{"formula": "CoVSi", "sg": "Pnma", "case": "(001) facet, slab thickness = 6.8 Å", "xc": "DFT-r2SCAN", "density of states N(E) averaged over approximately E_F ± 0.2 eV [states/eV per atom]": 1.105}
{"formula": "InPdPtLa", "sg": "P-6m2", "case": "(11-20) facet, slab thickness = 9.2 Å", "xc": "DFT-PBEsol", "density of states N(E) averaged over approximately E_F ± 0.2 eV [states/eV per atom]": 0.550}
{"formula": "Mo4W5", "case": "(100)-oriented film, ~9 Å thick, outermost W replaced by Co", "xc": "DFT-PBEsol", "density of states N(E) averaged over approximately E_F ± 0.2 eV [states/eV per atom]": 0.961}
{"formula": "NiPdGeSi", "sg": "Pmn21", "case": "(100) facet, slab thickness = 5.0 Å", "xc": "DFT-PBEsol", "remark": "doubtful: the average over energy may be far from the value at the Fermi level itself, and can even change the other way", "density of states N(E) averaged over approximately E_F ± 0.2 eV [states/eV per atom]": 0.397}